Relaxed structures from a DFT study of these cases:
- bis(ethylcyclopentadienyl)ruthenium adsorbed on a full inhibitor layer of acetylacetone (enol) (bound by Hacac + OH* → C5H7O2* + H2O; 2.5 per nm²) on a disordered RuO2 layer on Ru(0001), with 3.8 OH per nm² (a model of ruthenium's native oxide)
- the reaction O-H* + Ru(EtCp)2 → O-Ru(EtCp)* + EtCpH (Ru(EtCp)2 = bis(ethylcyclopentadienyl)ruthenium) at a full inhibitor layer of acetylacetone (enol) (bound by Hacac + OH* → C5H7O2* + H2O; 2.5 per nm²) on a disordered RuO2 layer on Ru(0001), with 3.8 OH per nm² (a model of ruthenium's native oxide)
- bis(ethylcyclopentadienyl)ruthenium adsorbed on a full inhibitor layer of acetylacetone (enol) (bound by Hacac + OH* → C5H7O2* + H2O; 2.5 per nm²), less one molecule per cell, on a disordered RuO2 layer on Ru(0001), with 3.8 OH per nm² (a model of ruthenium's native oxide)
- the reaction Ru(EtCp)2 → C14H17Ru* + H* (by C-H scission; Ru(EtCp)2 = bis(ethylcyclopentadienyl)ruthenium) at a full inhibitor layer of acetylacetone (enol) (bound by Hacac + OH* → C5H7O2* + H2O; 2.5 per nm²), less one molecule per cell, on a disordered RuO2 layer on Ru(0001), with 3.8 OH per nm² (a model of ruthenium's native oxide)
- the reaction O-H* + Ru(EtCp)2 → O-Ru(EtCp)* + EtCpH (Ru(EtCp)2 = bis(ethylcyclopentadienyl)ruthenium) at a full inhibitor layer of acetylacetone (enol) (bound by Hacac + OH* → C5H7O2* + H2O; 2.5 per nm²), less one molecule per cell, on a disordered RuO2 layer on Ru(0001), with 3.8 OH per nm² (a model of ruthenium's native oxide)
- the reaction [C5H7O2]* + Ru(EtCp)2 → EtCp* + [C5H7O2]Ru(EtCp)* (Ru(EtCp)2 = bis(ethylcyclopentadienyl)ruthenium) at a full inhibitor layer of acetylacetone (enol) (bound by Hacac + OH* → C5H7O2* + H2O; 2.5 per nm²), less one molecule per cell, on a disordered RuO2 layer on Ru(0001), with 3.8 OH per nm² (a model of ruthenium's native oxide)

They can include metastable forms and reference structures, such as a clean host or a free molecule. Learned potentials proposed many of the starting structures, and made any amorphous part.

A slab (C34H48O39Ru92, net moment 1.8 μB), relaxed in r2SCAN+rVV10 with the first 25 atoms held:
213
Lattice="13.485 0 0 -6.7425 11.6784 0 0 0 30" pbc="T T F"
Ru 1.348 0.779 6
Ru 4.045 0.779 6
Ru 6.742 0.779 6
Ru 9.439 0.779 6
Ru 12.136 0.779 6
Ru 0 3.114 6
Ru 2.697 3.114 6
Ru 5.394 3.114 6
Ru 8.091 3.114 6
Ru 10.788 3.114 6
Ru -1.349 5.45 6
Ru 1.348 5.45 6
Ru 4.045 5.45 6
Ru 6.742 5.45 6
Ru 9.439 5.45 6
Ru -2.697 7.786 6
Ru 0 7.786 6
Ru 2.697 7.786 6
Ru 5.394 7.786 6
Ru 8.091 7.786 6
Ru -4.046 10.121 6
Ru -1.349 10.121 6
Ru 1.348 10.121 6
Ru 4.045 10.121 6
Ru 6.742 10.121 6
Ru 5.386 1.563 8.035
Ru 1.343 3.904 8.029
Ru 4.037 3.897 8.041
Ru 6.746 3.878 8.045
Ru 9.438 3.884 8.013
Ru -2.667 6.234 8.043
Ru -0.014 6.241 8.046
Ru 8.079 6.237 8.047
Ru -4.036 8.545 8.011
Ru 1.361 8.566 8.035
Ru 6.738 8.552 8.01
Ru -5.372 10.913 8.027
Ru 5.379 10.915 8.046
Ru 0.003 1.545 8.053
Ru 8.101 1.548 8.075
Ru 10.782 1.548 8.074
Ru 2.688 1.566 8.075
Ru -1.358 3.91 8.052
Ru 2.727 6.233 8.059
Ru 5.403 6.207 8.067
Ru -1.343 8.578 8.069
Ru 4.066 8.578 8.072
Ru -2.703 10.898 8.058
Ru -0.024 10.887 8.061
Ru 2.709 10.897 8.099
Ru 9.448 5.424 10.031
Ru 6.791 10.257 10.031
Ru 6.695 0.749 10.112
Ru 4.05 0.865 10.142
Ru 8.124 3.047 10.13
Ru 2.627 3.149 10.145
Ru 5.416 3.081 10.116
Ru 10.753 3.102 10.061
Ru -0.026 3.178 10.051
Ru 4.097 5.43 10.149
Ru 6.772 5.369 10.125
Ru 1.356 5.511 10.055
Ru 5.413 7.673 10.135
Ru -2.677 7.776 10.118
Ru 0.017 7.803 10.123
Ru 2.776 7.773 10.139
Ru 8.193 7.786 10.103
Ru 1.235 10.04 10.125
Ru -4.063 10.11 10.079
Ru 1.317 0.814 10.153
Ru 9.433 0.855 10.209
Ru 12.172 0.85 10.196
Ru -1.314 5.453 10.247
Ru -1.369 10.099 10.218
Ru 4.226 10.026 10.253
O 2.624 10.766 11.326
O -0.627 4.097 11.79
O 9.521 5.044 11.933
O 8.741 2.398 12.035
O 5.641 7.309 12.03
O 6.634 0.645 12.06
O 1.165 0.96 12.129
O 4.012 1.233 12.067
O 2.185 3.353 12.11
O 1.296 5.895 12.086
O 8.518 7.723 12.06
O 3.038 7.815 12.147
O -2.383 10.164 12.079
O 11.968 1.178 12.179
O 6.86 4.848 12.213
Ru 6.789 8.859 12.177
O 4.992 9.865 12.192
Ru 6.375 11.31 12.288
Ru -4.009 11.488 12.274
Ru 6.799 2.611 12.354
Ru 4.047 3.2 12.414
O 4.114 5.228 12.583
Ru -0.165 7.308 12.599
Ru 1.772 9.241 12.559
Ru -2.839 8.148 12.691
Ru -0.513 10.48 12.747
Ru -2.177 5.309 12.758
O -5.536 10.276 12.755
Ru 8.273 5.924 13.129
Ru 0.801 4.324 13.152
Ru 2.69 6.365 13.449
Ru 5.811 6.018 13.471
O -1.162 8.655 13.529
O 5.426 2.919 13.56
O 10.95 3.591 13.715
O -3.33 6.54 13.725
O 1.061 10.504 13.734
O -0.536 5.703 13.771
O 1.297 7.82 13.801
O 0.124 2.861 14.006
Ru 12.008 1.924 14.078
Ru 9.142 2.759 14.112
O 10.262 1.268 14.203
O 8.37 4.427 14.229
O 7.191 7.154 14.17
O -3.716 9.221 14.175
O 2.752 0.28 14.319
O 12.786 0.072 14.446
O 7.544 1.602 14.493
O 4.369 7.027 14.467
H 5.483 9.088 14.795
H 5.012 1.226 14.904
H 7.188 9.514 14.966
O 5.855 4.951 15.223
O 2.19 5.878 15.207
H -0.898 11.365 15.157
H 4.264 6.553 15.31
H 3.157 9.093 15.418
C -3.549 9.246 15.436
C 6.206 9.62 15.424
C 5.843 11.053 15.516
C -4.243 11.621 15.516
C 5.686 0.69 15.571
C 6.977 1.43 15.629
H 1.108 1.484 15.797
H 1.024 4.052 15.766
H -1.969 7.869 15.819
H 0.189 9.3 15.879
H -3.566 7.184 15.986
O 11.994 2.231 16.094
O 9.41 3.107 16.106
C -3.958 10.388 16.125
H 8.288 5.688 16.223
C -2.98 8.082 16.179
H 7.269 7.101 16.306
C 1.933 1.039 16.353
O 4.143 3.139 16.418
C 6.235 5.198 16.429
C 2.99 8.749 16.427
H 6.224 9.157 16.407
H 0.993 10.749 16.398
H 5.215 0.612 16.547
H 2.688 1.827 16.469
H -1.5 4.605 16.465
C 7.406 6.103 16.718
C 5.386 11.603 16.701
C 7.483 1.895 16.838
C 0.69 4.095 16.802
C 0.628 9.783 16.758
C 11.991 1.299 16.949
Ru 2.102 6.798 16.919
H 4.85 7.572 16.944
C 8.606 2.712 17.006
C -0.597 4.81 17.025
H 0.575 3.05 17.105
C 3.868 7.929 17.213
H -2.952 8.294 17.245
C 1.814 8.994 17.195
H -4.041 10.337 17.204
H 1.593 0.684 17.328
C 4.684 3.529 17.454
C 5.642 4.581 17.523
H -1.313 10.431 17.464
H 5.3 10.936 17.549
H 6.91 1.67 17.727
C 1.649 4.782 17.723
H 7.583 6.161 17.792
C -0.406 9.974 17.856
H 2.574 4.331 18.034
C -0.485 5.675 18.059
H -2.52 6.244 18.197
H -0.694 9.015 18.286
C 11.931 1.737 18.386
C 8.889 3.237 18.389
H 9.731 3.925 18.363
H 11.696 2.795 18.451
H 6.039 4.83 18.501
C 0.916 5.699 18.491
C 3.246 7.696 18.483
C 1.99 8.369 18.467
H 3.506 2.183 18.671
H -0.021 10.604 18.663
C 4.376 2.829 18.779
H 8.004 3.757 18.758
C -1.606 6.341 18.787
H 11.201 1.143 18.938
H -0.578 1.565 18.851
H -1.422 7.411 18.912
H 5.231 2.214 19.079
H 9.103 2.418 19.078
H 3.668 7.119 19.293
H 1.269 8.387 19.268
H 1.228 6.071 19.459
H 4.205 3.547 19.585
H -2.041 4.654 20.091
C -1.819 5.721 20.173
H -2.648 6.203 20.694
H -0.927 5.823 20.795

A slab (C27H38O39Ru92, net moment 2.1 μB), relaxed in r2SCAN+rVV10 with the first 25 atoms held:
196
Lattice="13.485 0 0 -6.7425 11.6784 0 0 0 30" pbc="T T F"
Ru 1.348 0.779 6
Ru 4.045 0.779 6
Ru 6.742 0.779 6
Ru 9.439 0.779 6
Ru 12.136 0.779 6
Ru 0 3.114 6
Ru 2.697 3.114 6
Ru 5.394 3.114 6
Ru 8.091 3.114 6
Ru 10.788 3.114 6
Ru -1.349 5.45 6
Ru 1.348 5.45 6
Ru 4.045 5.45 6
Ru 6.742 5.45 6
Ru 9.439 5.45 6
Ru -2.697 7.786 6
Ru 0 7.786 6
Ru 2.697 7.786 6
Ru 5.394 7.786 6
Ru 8.091 7.786 6
Ru -4.046 10.121 6
Ru -1.349 10.121 6
Ru 1.348 10.121 6
Ru 4.045 10.121 6
Ru 6.742 10.121 6
Ru 5.391 1.563 8.04
Ru 1.342 3.893 8.018
Ru 4.047 3.902 8.032
Ru 6.751 3.88 8.048
Ru 9.444 3.877 8.027
Ru -2.68 6.237 8.047
Ru -0.024 6.243 8.036
Ru 2.722 6.232 8.044
Ru -4.041 8.553 8.018
Ru 1.357 8.574 8.025
Ru 6.738 8.554 8.018
Ru -5.375 10.909 8.037
Ru 8.098 1.547 8.082
Ru -0.005 1.56 8.058
Ru 2.691 1.556 8.052
Ru 10.776 1.553 8.07
Ru -1.357 3.904 8.061
Ru 5.403 6.208 8.066
Ru 8.072 6.24 8.051
Ru -1.345 8.58 8.062
Ru 4.073 8.581 8.067
Ru -2.709 10.893 8.06
Ru -0.023 10.896 8.06
Ru 2.707 10.899 8.099
Ru 5.381 10.913 8.051
Ru 9.42 5.438 10.045
Ru 1.346 5.505 10.028
Ru 1.298 0.813 10.128
Ru 4.056 0.846 10.13
Ru 6.696 0.751 10.132
Ru 2.643 3.141 10.084
Ru 5.391 3.089 10.113
Ru 8.152 3.065 10.123
Ru 10.764 3.078 10.113
Ru 0.032 3.152 10.096
Ru 4.095 5.421 10.143
Ru 6.763 5.362 10.132
Ru 5.402 7.664 10.142
Ru -2.696 7.774 10.126
Ru 0.027 7.798 10.098
Ru 2.76 7.78 10.104
Ru 8.184 7.788 10.12
Ru 1.234 10.049 10.121
Ru -4.071 10.112 10.099
Ru 6.787 10.255 10.053
Ru 12.16 0.828 10.205
Ru 9.434 0.855 10.216
Ru -1.35 5.567 10.215
Ru -1.371 10.122 10.199
Ru 4.214 10.023 10.255
O 2.601 10.738 11.364
O -1.258 3.986 11.506
O 2.236 3.226 12.024
O 9.442 5.118 11.974
O 1.222 5.829 11.981
O 5.598 7.3 12.042
O 6.643 0.627 12.089
O 1.092 0.915 12.103
O 4.013 1.167 12.068
O 8.718 2.425 12.057
O 8.462 7.72 12.098
O 3.002 7.876 12.086
O -2.434 10.137 12.051
O 11.824 1.093 12.182
O 6.821 4.861 12.243
Ru 6.742 8.848 12.202
O 4.935 9.83 12.191
Ru 6.297 11.277 12.312
Ru -4.068 11.487 12.296
Ru 6.797 2.607 12.384
Ru 4.099 3.116 12.433
O 4.134 5.168 12.445
Ru -0.257 7.25 12.507
Ru 1.718 9.25 12.568
Ru -2.916 8.142 12.723
Ru -2.318 5.32 12.819
O -5.613 10.271 12.829
Ru -0.586 10.476 12.763
Ru 0.706 4.109 12.862
Ru 8.192 5.949 13.208
Ru 2.686 6.32 13.252
Ru 5.729 6.007 13.489
O -1.197 8.596 13.491
O 5.427 2.83 13.619
O -0.037 2.727 13.746
O -0.498 5.546 13.684
O 10.782 3.615 13.781
O -3.42 6.589 13.833
O 1.253 7.652 13.775
O 0.937 10.372 13.815
Ru 11.839 1.914 14.063
Ru 8.971 2.759 14.184
O 2.006 4.683 14.21
O 7.084 7.178 14.225
O -3.685 9.374 14.173
O 2.652 0.423 14.303
O 10.126 1.276 14.274
O 8.26 4.456 14.311
O 12.572 0.056 14.495
O 4.228 6.945 14.502
O 7.471 1.473 14.62
H 4.889 9.267 14.822
H 5.021 0.773 14.982
O 5.71 4.896 15.227
Ru 0.977 6.11 15.224
H 6.595 9.337 15.233
H 4.16 6.442 15.327
C -3.86 9.369 15.429
H -0.708 11.049 15.394
C 2.243 0.093 15.461
C 5.601 9.652 15.559
C 5.521 11.134 15.595
C 5.727 0.372 15.713
H 0.941 1.747 15.663
C 6.926 1.263 15.755
H -2.588 7.745 15.885
O 11.979 2.419 16.032
H 9.202 7.381 16.039
C -4.366 10.509 16.06
O 9.233 3.078 16.187
C -3.537 8.151 16.232
C 1.675 1.214 16.268
O 4.124 2.919 16.347
H 8.028 5.77 16.333
H 0.94 9.374 16.291
H 6.904 7.113 16.384
H -0.756 8.954 16.35
H 2.491 1.921 16.464
C 6.02 5.143 16.453
H 5.386 9.209 16.531
H 5.225 0.308 16.676
C 11.917 0.137 16.757
C 7.104 6.125 16.795
C 11.941 1.529 16.938
H -1.403 6.334 16.862
C 0.189 8.85 16.888
C 7.366 1.804 16.959
H 0.055 4.072 16.959
H 2.679 4.793 17.003
C 0.45 5.076 16.991
C 1.833 5.465 17.043
C -0.328 6.29 16.954
C 1.895 6.892 17.013
C 0.552 7.406 16.976
H 2.792 7.496 17.014
C 8.448 2.673 17.102
H -4.621 10.431 17.109
H 1.234 0.862 17.2
H -3.502 8.374 17.299
C 4.558 3.357 17.416
C 5.439 4.469 17.524
H 5.02 11.212 17.641
H 6.794 1.578 17.849
H 7.239 6.188 17.875
H -0.151 10.547 18.189
C 12.013 2.064 18.339
C 0.081 9.485 18.277
H 11.565 3.054 18.386
H 9.408 4.071 18.405
H 3.873 1.65 18.534
C 8.739 3.216 18.476
H 5.779 4.748 18.513
H -0.417 2.156 18.618
C 4.13 2.693 18.721
H 1.021 9.389 18.825
H -0.704 9.007 18.867
H 7.808 3.515 18.958
H 11.538 1.393 19.053
H 9.205 2.447 19.096
H 3.235 3.195 19.102
H 4.896 2.757 19.496

A slab (C34H48O39Ru92, net moment 2.3 μB), relaxed in r2SCAN+rVV10 with the first 25 atoms held:
213
Lattice="13.485 0 0 -6.7425 11.6784 0 0 0 30" pbc="T T F"
Ru 1.348 0.779 6
Ru 4.045 0.779 6
Ru 6.742 0.779 6
Ru 9.439 0.779 6
Ru 12.136 0.779 6
Ru 0 3.114 6
Ru 2.697 3.114 6
Ru 5.394 3.114 6
Ru 8.091 3.114 6
Ru 10.788 3.114 6
Ru -1.349 5.45 6
Ru 1.348 5.45 6
Ru 4.045 5.45 6
Ru 6.742 5.45 6
Ru 9.439 5.45 6
Ru -2.697 7.786 6
Ru 0 7.786 6
Ru 2.697 7.786 6
Ru 5.394 7.786 6
Ru 8.091 7.786 6
Ru -4.046 10.121 6
Ru -1.349 10.121 6
Ru 1.348 10.121 6
Ru 4.045 10.121 6
Ru 6.742 10.121 6
Ru 5.394 1.562 8.032
Ru 1.341 3.893 8.016
Ru 4.043 3.899 8.041
Ru 6.75 3.882 8.044
Ru 9.438 3.887 8.018
Ru -2.675 6.234 8.04
Ru -0.029 6.245 8.033
Ru 2.731 6.236 8.039
Ru -4.039 8.544 8.022
Ru 1.355 8.57 8.028
Ru 6.741 8.553 8.018
Ru -5.373 10.911 8.034
Ru 0.002 1.546 8.055
Ru 8.1 1.547 8.079
Ru 10.78 1.545 8.076
Ru 2.685 1.563 8.062
Ru -1.358 3.909 8.057
Ru 5.408 6.214 8.067
Ru 8.081 6.24 8.054
Ru -1.348 8.575 8.064
Ru 4.077 8.586 8.068
Ru -2.707 10.893 8.058
Ru -0.017 10.89 8.066
Ru 2.705 10.894 8.109
Ru 5.381 10.918 8.05
Ru 9.441 5.429 10.045
Ru 1.346 5.513 10.003
Ru 6.788 10.267 10.047
Ru 6.696 0.751 10.13
Ru 4.055 0.86 10.11
Ru 5.403 3.081 10.108
Ru 8.13 3.055 10.124
Ru 10.751 3.098 10.063
Ru -0.026 3.18 10.06
Ru 2.634 3.158 10.118
Ru 4.101 5.432 10.146
Ru 6.773 5.371 10.129
Ru -2.68 7.77 10.137
Ru 0.002 7.805 10.109
Ru 2.779 7.785 10.094
Ru 8.186 7.785 10.131
Ru 1.227 10.027 10.148
Ru -4.065 10.103 10.093
Ru 1.32 0.818 10.152
Ru 9.428 0.853 10.218
Ru 12.175 0.854 10.205
Ru 5.413 7.674 10.155
Ru -1.377 10.106 10.186
Ru -1.3 5.454 10.253
Ru 4.222 10.039 10.259
O 2.603 10.752 11.361
O -0.68 4.156 11.764
O 4.027 1.209 12.025
O 8.768 2.376 12.028
O 9.495 5.089 11.959
O 1.233 5.935 11.959
O 6.65 0.628 12.094
O 1.166 0.98 12.132
O 2.256 3.36 12.069
O 5.632 7.334 12.065
O 8.461 7.728 12.115
O 3.014 7.874 12.077
O -2.392 10.159 12.056
O 11.951 1.193 12.182
O 6.837 4.872 12.214
Ru 6.764 8.889 12.202
O 4.974 9.898 12.196
Ru 6.365 11.332 12.308
Ru -4.014 11.511 12.282
Ru 6.837 2.585 12.394
Ru 4.127 3.16 12.399
O 4.169 5.188 12.371
Ru -0.203 7.339 12.589
Ru 1.752 9.254 12.637
Ru -2.903 8.166 12.736
Ru -2.198 5.355 12.766
O -5.556 10.299 12.803
Ru -0.547 10.472 12.761
Ru 0.864 4.381 13.101
Ru 8.229 5.919 13.171
Ru 2.707 6.326 13.216
Ru 5.752 6.005 13.483
O -1.202 8.65 13.536
O 5.434 2.809 13.606
O 10.929 3.617 13.689
O -0.52 5.715 13.732
O -3.366 6.558 13.784
O 1.327 7.694 13.783
O 0.954 10.41 13.848
O 0.167 2.923 13.911
Ru 12.055 1.998 14.076
Ru 9.156 2.735 14.13
O 8.27 4.359 14.216
O -3.645 9.439 14.204
O 2.945 0.515 14.251
O 10.35 1.296 14.27
O 7.13 7.068 14.296
O 2.396 4.671 14.384
O 12.822 0.149 14.474
O 4.215 6.925 14.455
O 7.618 1.514 14.626
H 5.051 9.377 14.888
H 5.191 0.877 15.098
H 6.804 9.372 15.059
O 5.634 4.888 15.203
H 2.312 4.894 15.345
H 4.037 6.454 15.307
C 2.571 0.275 15.443
C -4.017 9.469 15.414
C 5.879 9.721 15.52
H 9.031 7.397 15.61
H 2.392 9.051 15.643
H -0.588 11.152 15.561
C 5.857 11.204 15.588
C 5.899 0.501 15.841
C 7.13 1.346 15.795
H 1.53 2.094 15.813
H -0.934 8.425 15.852
C -4.322 10.698 16.029
O -1.25 2.476 16.052
O 9.512 3.105 16.089
H 8.161 5.237 16.133
H 3.235 2.143 16.215
H -1.581 5.825 16.193
C -4.105 8.222 16.22
C 2.341 1.513 16.264
C 6.029 4.961 16.414
H 5.777 9.265 16.502
O 3.165 5.415 16.646
C -0.48 7.745 16.559
H -3.109 7.96 16.598
C -0.817 6.369 16.73
H 7.244 6.631 16.682
C 2.619 9.322 16.675
H 3.117 10.295 16.671
C 12.379 0.198 16.781
H 5.438 0.497 16.827
C 7.351 5.549 16.787
C 12.357 1.596 16.955
C 7.656 1.886 16.967
C 8.787 2.698 17.053
H -4.759 8.364 17.08
H 3.31 8.569 17.066
H -4.652 10.667 17.059
H 0.691 10.17 17.157
H 2.11 1.281 17.303
C 0.599 8.067 17.44
C 5.191 4.538 17.46
C 3.796 4.701 17.47
C 1.339 9.363 17.511
C 0.06 5.83 17.72
H 5.579 11.269 17.674
H 7.578 5.335 17.831
H 7.139 1.661 17.89
H 0.071 4.809 18.063
H 2.105 3.639 18.204
C 0.929 6.875 18.155
C -0.937 2.137 18.343
H 9.86 4.049 18.318
H -1.401 3.116 18.439
C 9.233 3.163 18.412
H 5.665 4.23 18.385
H 0.137 2.253 18.519
C 3.017 4.079 18.609
Ru -1.109 7.418 18.639
H 1.583 9.59 18.554
H -3.156 9.499 18.675
H 9.81 2.37 18.894
H 1.722 6.793 18.883
H -3.99 6.93 18.882
H 12.164 1.452 19.098
H 3.591 3.316 19.135
H 8.375 3.375 19.05
H 2.712 4.847 19.323
C -2.72 8.733 19.299
C -3.157 7.376 19.406
C -1.589 8.897 20.157
C -2.295 6.71 20.33
H -1.025 9.807 20.297
H -2.367 5.672 20.621
C -1.314 7.645 20.798
H 0.601 5.649 20.87
H 0.591 8.076 21.608
C -0.244 7.4 21.815
C 0.254 5.961 21.857
H -0.539 5.276 22.164
H 1.075 5.852 22.567
H -0.624 7.68 22.806

A slab (C29H42O38Ru92, net moment 3 μB), relaxed in r2SCAN+rVV10 with the first 25 atoms held:
201
Lattice="13.485 0 0 -6.7425 11.6784 0 0 0 30" pbc="T T F"
Ru 1.348 0.779 6
Ru 4.045 0.779 6
Ru 6.742 0.779 6
Ru 9.439 0.779 6
Ru 12.136 0.779 6
Ru 0 3.114 6
Ru 2.697 3.114 6
Ru 5.394 3.114 6
Ru 8.091 3.114 6
Ru 10.788 3.114 6
Ru -1.349 5.45 6
Ru 1.348 5.45 6
Ru 4.045 5.45 6
Ru 6.742 5.45 6
Ru 9.439 5.45 6
Ru -2.697 7.786 6
Ru 0 7.786 6
Ru 2.697 7.786 6
Ru 5.394 7.786 6
Ru 8.091 7.786 6
Ru -4.046 10.121 6
Ru -1.349 10.121 6
Ru 1.348 10.121 6
Ru 4.045 10.121 6
Ru 6.742 10.121 6
Ru 5.393 1.56 8.034
Ru 1.343 3.894 8.02
Ru 4.04 3.898 8.044
Ru 6.751 3.882 8.043
Ru 9.44 3.888 8.016
Ru -2.673 6.233 8.043
Ru -0.028 6.244 8.034
Ru 2.73 6.236 8.04
Ru -4.038 8.544 8.02
Ru 1.354 8.57 8.028
Ru 6.744 8.556 8.014
Ru -5.373 10.912 8.034
Ru 0.003 1.544 8.056
Ru 8.099 1.546 8.08
Ru 10.78 1.544 8.079
Ru 2.684 1.564 8.068
Ru -1.357 3.91 8.058
Ru 5.406 6.212 8.059
Ru 8.081 6.24 8.052
Ru -1.347 8.576 8.065
Ru 4.071 8.591 8.06
Ru -2.706 10.894 8.059
Ru -0.018 10.891 8.068
Ru 2.705 10.895 8.109
Ru 5.38 10.919 8.05
Ru 9.438 5.425 10.045
Ru 1.349 5.512 10.009
Ru 6.789 10.27 10.048
Ru 6.696 0.751 10.14
Ru 4.057 0.855 10.116
Ru 5.39 3.086 10.1
Ru 8.133 3.06 10.114
Ru 10.75 3.099 10.063
Ru -0.026 3.181 10.06
Ru 2.634 3.161 10.131
Ru 4.097 5.431 10.142
Ru 6.771 5.369 10.121
Ru 5.415 7.685 10.12
Ru -2.676 7.772 10.134
Ru 0.002 7.806 10.112
Ru 2.779 7.784 10.095
Ru 8.188 7.786 10.124
Ru 1.228 10.027 10.146
Ru -4.064 10.104 10.092
Ru 1.32 0.818 10.162
Ru 9.427 0.855 10.222
Ru 12.176 0.855 10.206
Ru -1.379 10.107 10.193
Ru -1.3 5.447 10.263
Ru 4.221 10.039 10.261
O 2.599 10.748 11.365
O -0.644 4.136 11.776
O 4.038 1.186 12.034
O 8.789 2.363 12.013
O 9.486 5.081 11.962
O 1.236 5.924 11.975
O 5.631 7.349 12.004
O 6.669 0.613 12.107
O 1.178 0.974 12.146
O 2.27 3.354 12.1
O 8.475 7.729 12.099
O 3 7.848 12.077
O -2.394 10.14 12.075
O 11.963 1.195 12.181
O 6.839 4.848 12.191
Ru 6.77 8.885 12.195
O 4.979 9.897 12.198
Ru 6.374 11.329 12.31
Ru -4.012 11.489 12.291
Ru 6.863 2.567 12.389
Ru 4.144 3.134 12.405
O 4.16 5.175 12.396
Ru -0.207 7.326 12.583
Ru 1.742 9.248 12.635
Ru -2.897 8.144 12.737
Ru -2.201 5.349 12.762
O -5.554 10.294 12.819
Ru -0.548 10.465 12.775
Ru 0.866 4.382 13.129
Ru 8.211 5.921 13.155
Ru 2.686 6.33 13.245
Ru 5.732 5.986 13.443
O -1.201 8.631 13.545
O 5.453 2.757 13.606
O 10.911 3.614 13.666
O -0.525 5.704 13.754
O -3.377 6.538 13.772
O 1.308 7.7 13.791
O 0.954 10.409 13.852
O 0.156 2.93 13.957
Ru 12.037 1.997 14.07
Ru 9.146 2.754 14.122
O 8.21 4.375 14.226
O 7.09 7.116 14.218
O -3.69 9.335 14.225
O 2.964 0.397 14.284
O 10.33 1.3 14.254
O 4.245 6.955 14.434
O 12.813 0.154 14.477
O 2.308 4.76 14.557
O 7.651 1.521 14.749
H 5.114 9.336 14.74
O 5.639 4.908 15.026
H 5.317 0.571 15.14
H 6.406 4.318 15.09
H 6.834 9.41 15.1
H 4.236 6.491 15.286
H 1.866 5.064 15.362
H 2.704 8.925 15.395
C -4.021 9.343 15.448
C 2.558 0.151 15.468
C 5.85 9.702 15.465
C 5.75 11.178 15.553
C 7.007 1.654 15.842
H 1.374 1.877 15.815
H -0.41 6.854 15.797
H -1.154 9.405 15.799
H 8.412 7.573 15.923
C 5.921 0.655 16.048
H -3.326 7.4 15.991
O -1.397 2.433 16.055
O 9.462 3.233 16.069
C -4.311 10.575 16.068
H 3.072 2.101 16.165
C -4.147 8.075 16.229
H -0.35 11.363 16.235
C 2.246 1.391 16.263
H 5.657 9.22 16.422
C 2.704 9.031 16.467
H 0.127 4.661 16.596
C 12.096 0.131 16.719
C -0.586 7.447 16.684
C -0.983 8.816 16.686
H 2.119 11.162 16.742
C 7.294 2.608 16.825
H 5.285 0.909 16.895
C 11.998 1.518 16.93
C 8.498 3.308 16.902
H -4.622 10.549 17.104
H 3.304 6.989 17.189
C 2.378 10.214 17.194
H 2.05 1.177 17.313
H -4.174 8.276 17.299
H 1.615 5.296 17.36
C 3.01 8.004 17.412
C 0.658 4.798 17.543
H 6.602 2.706 17.649
H 5.151 11.172 17.57
H 8.408 5.24 17.727
Ru 0.944 8.643 17.69
H 0.87 3.803 17.939
C 8.74 4.247 18.046
C -0.472 7.01 18.043
C -1.129 9.236 18.042
C 11.739 1.994 18.328
H 9.805 4.313 18.262
H -1.556 3.061 18.401
H -1.439 10.216 18.373
C -0.166 5.626 18.52
H 8.385 0.935 18.625
H 10.686 1.809 18.565
C 2.473 9.927 18.597
H -1.119 5.115 18.71
C 2.865 8.554 18.721
H 8.181 3.965 18.937
C -0.809 8.124 18.88
H 12.341 1.448 19.055
H 0.346 11.614 19.262
C 8.081 0.334 19.483
H 0.344 5.686 19.486
H 3.028 8.034 19.654
C 2.321 10.88 19.741
H -0.823 8.113 19.96
H 3.307 11.304 19.976
H 8.008 0.997 20.348
H 2.019 10.314 20.628
